First-principles data

When 2H-copper aluminum oxide(10-11) (terminated by a half layer of Al, with O beneath, from the bulk band edges) is calculated with r²SCAN, the electron affinity (EA) is 1.84 eV.
When a V_Hg center in HgCd2SeS2 [Cmc2_1] is calculated with r²SCAN+rVV10 with HSE06 band edges (remark: further charges may be stable), the transition level (+2/-1) above Ev is 0.50 eV, the transition level (+2/-1) below Ec is 0.89 eV, the double acceptor level (-1/-2) above Ev is 0.76 eV and the double acceptor level (-1/-2) below Ec is 0.63 eV.